Calculations on polar orthorhombic (Pca21) ZrO2 with Ga on 3.12% of the cation sites and Nb on 3.12% of the cation sites (stress-free, one quasi-random Zr30GaNbO64 cell, uniform polarization reversal with the polar and spacer layers swapping roles) with r²SCAN+rVV10 (remark: the band's highest image may be no saddle; another path to the same state is lower) yield a volume per cation site (at the transition state) of 36.54 Å³ and a calculated band gap (at the transition state) of 4.1 eV.
With r²SCAN+rVV10, we obtain for the reaction [C2H3O2]* + CoCp2 → C5H5* + [C2H3O2]Co(C5H5) (CoCp2 = bis(cyclopentadienyl)cobalt) at a full inhibitor layer of acetic acid (bound by AcOH + OH* → C2H3O2* + H2O; 3.4 per nm²) on amorphous SiO2 with 4.1 OH per nm² (1.45 nm² cell) (remark: not checked against measurements; one patch of a glass that a learned potential made; the slab has a lower form) a reaction energy (from the separated reactants to the adsorbed products) of 0.87 eV and a reaction energy (from the separated reactants to the separated products) of 1.37 eV.